[r2SCAN with HSE06's shift] GeSiTeSe glass (atomic ratio Ge:Si:Te:Se = 40:12:28:20) (remark: a learned potential made the glass): refractive index at 1550 nm = 3.925
[r2SCAN with HSE06's shift] GeSiTeSe glass (atomic ratio Ge:Si:Te:Se = 42:14:27:17) (remark: a learned potential made the glass): refractive index at 1550 nm = 3.895
[r2SCAN with HSE06's shift] amorphous Ge42Te35Se23 (remark: a learned potential made the glass): refractive index at 1550 nm = 3.783
[r2SCAN with HSE06's shift] SbTeSe glass (atomic ratio Sb:Te:Se = 36:38:26) (remark: a learned potential made the glass): refractive index at 1550 nm = 4.371
[r2SCAN with HSE06's shift] non-crystalline Si₄₀Sb₂₂Te₃₈ (remark: a learned potential made the glass): refractive index at 1550 nm = 3.955
[r2SCAN with HSE06's shift] GeAsTeSe glass (atomic ratio Ge:As:Te:Se = 35:24:28:13) (remark: a learned potential made the glass): refractive index at 1550 nm = 4.070
[r2SCAN with HSE06's shift] amorphous Sb22Ge8Te70 (remark: a learned potential made the glass): refractive index at 1550 nm = 4.935
[r2SCAN with HSE06's shift] non-crystalline Si₂₅Sb₇Te₆₈ (remark: a learned potential made the glass): refractive index at 1550 nm = 3.341
[r2SCAN with HSE06's shift] GeSbSe glass (atomic ratio Ge:Sb:Se = 12:34:54) (remark: a learned potential made the glass): refractive index at 1550 nm = 3.426
[r2SCAN with HSE06's shift] GeSiTeSe glass (atomic ratio Ge:Si:Te:Se = 28:30:5:37) (remark: a learned potential made the glass): refractive index at 1550 nm = 3.202
[r2SCAN with HSE06's shift] SiSbSe glass (atomic ratio Si:Sb:Se = 12:27:61) (remark: a learned potential made the glass): refractive index at 1550 nm = 2.837
[r2SCAN with HSE06's shift] InGeS glass (atomic ratio In:Ge:S = 19:10:71) (remark: a learned potential made the glass): refractive index at 1550 nm = 2.297
[r2SCAN with HSE06's shift] AsSe glass (atomic ratio As:Se = 18:82) (remark: a learned potential made the glass): refractive index at 1550 nm = 2.731
[r2SCAN with HSE06's shift] GePTe glass (atomic ratio Ge:P:Te = 39:5:56) (remark: a learned potential made the glass): refractive index at 1550 nm = 4.774
[r2SCAN with HSE06's shift] amorphous Si22Se78 (remark: a learned potential made the glass): refractive index at 1550 nm = 2.217
[r2SCAN with HSE06's shift] InGeSbSe glass (atomic ratio In:Ge:Sb:Se = 5:9:23:63) (remark: a learned potential made the glass): refractive index at 1550 nm = 2.934
[r2SCAN with HSE06's shift] non-crystalline Si₆Sb₂₅Te₆₉ (remark: a learned potential made the glass): refractive index at 1550 nm = 4.653
[r2SCAN with HSE06's shift] GeTeSe glass (atomic ratio Ge:Te:Se = 47:22:31) (remark: a learned potential made the glass): refractive index at 1550 nm = 4.085
[r2SCAN with HSE06's shift] GeTeSe glass (atomic ratio Ge:Te:Se = 7:65:28) (remark: a learned potential made the glass): refractive index at 1550 nm = 4.256
[r2SCAN with HSE06's shift] amorphous Ge39Te32Se29 (remark: a learned potential made the glass): refractive index at 1550 nm = 3.470
[r2SCAN with HSE06's shift] amorphous Ge26Te67Se7 (remark: a learned potential made the glass): refractive index at 1550 nm = 4.231
[r2SCAN with HSE06's shift] SnSbSe glass (atomic ratio Sn:Sb:Se = 7:55:38) (remark: a learned potential made the glass): refractive index at 1550 nm = 4.884
[r2SCAN with HSE06's shift] GaSbTe glass (atomic ratio Ga:Sb:Te = 13:47:40) (remark: a learned potential made the glass): refractive index at 1550 nm = 5.073
[r2SCAN with HSE06's shift] amorphous Sb37Ge10Te53 (remark: a learned potential made the glass): refractive index at 1550 nm = 5.113
[r2SCAN with HSE06's shift] GeAsSe glass (atomic ratio Ge:As:Se = 21:45:34) (remark: a learned potential made the glass): refractive index at 1550 nm = 3.312
[r2SCAN with HSE06's shift] GeSbS glass (atomic ratio Ge:Sb:S = 23:38:39) (remark: a learned potential made the glass): refractive index at 1550 nm = 4.128
[r2SCAN with HSE06's shift] amorphous Ge16S84 (remark: a learned potential made the glass): refractive index at 1550 nm = 2.046
[r2SCAN with HSE06's shift] amorphous Sb33In14Te53 (remark: a learned potential made the glass): refractive index at 1550 nm = 4.916
[r2SCAN with HSE06's shift] GeSbSe glass (atomic ratio Ge:Sb:Se = 23:22:55) (remark: a learned potential made the glass): refractive index at 1550 nm = 3.338
[r2SCAN with HSE06's shift] amorphous As29Ge28Se43 (remark: a learned potential made the glass): refractive index at 1550 nm = 3.090
[r2SCAN with HSE06's shift] GeSe glass (atomic ratio Ge:Se = 44:56) (remark: a learned potential made the glass): refractive index at 1550 nm = 3.069
[r2SCAN with HSE06's shift] GeSbTeSe glass (atomic ratio Ge:Sb:Te:Se = 25:9:40:26) (remark: a learned potential made the glass): refractive index at 1550 nm = 3.593